First-principles data

With PET-OMat-S (machine-learned potential), we obtain for Mg3ZnCd2Te6 (space group P31m) a shear modulus (Hill average) of 13.63 GPa, a Young's modulus (Hill average) of 36.24 GPa, a highest zone-centre vibration of the computed cell of 243.4 cm⁻¹, an energy of mixing from MgZnTe2 and MgCdTe2 in the P3m1 structure of -3.096 meV/atom, a Poisson's ratio (Hill average) of 0.329 and a longitudinal speed of sound in a polycrystal of 3.426 km/s.
Calculations on WMnAs (space group P4/nmm) with PBEsol (remark: doubtful: it includes the strain energy of another functional's geometry) yield a formation energy of 0.1 eV/atom.
Calculations on Pb2Si3Ge5 (space group Cm) with PBE yield a mean distance from Pb to its 4 nearest neighbours of 2.737 Å.
With PBE0@PBE, we obtain for Hg substituting for Zn in rutile ZnF2 (space group P42/mnm) (1 in 16) a theoretical widest gap near the Fermi level of 6.082 eV and a theoretical gap between filled and empty levels of 6.082 eV. In the lab, undoped ZnF2 (P42/mnm) shows a band gap of 7.0 eV.
Calculations on a 2D slab of SnGeSeTe (space group Pmc2_1) (1 layer) with HSE06@PBE (remark: doubtful) yield an ionization energy of 4.4 eV.
Calculations on Cd12Se9Te2S (space group Cm) with PBE yield a hole mass (harmonic mean over directions) of 0.188 m_e and an energy of mixing from Cd4Se3Te and Cd4Se3S in the Cm structure of -2.035 meV/atom.
With PET-OMat-S (machine-learned potential), we obtain for TiMoN (space group I4_1md) a formation energy of -0.9 eV/atom.
Calculations on a Cl substitutional on C in Hf2TiCN2 (space group P3m1) (1 in 4) with r2SCAN+rVV10 yield a density of states within about 0.4 eV of the Fermi level of 0.324 states/eV per atom.